| Compound | Space group | Method | Remark | Energy relative to the composition-weighted average of Zr₂PdAs₃ and Zr₂CuAs₃ in their P4̄m2 forms [meV per atom] |
|---|---|---|---|---|
| Zr₄CuPdAs₆ | I4̄2m, no. 121 | BEEF-vdW | doubtful | -5.197 |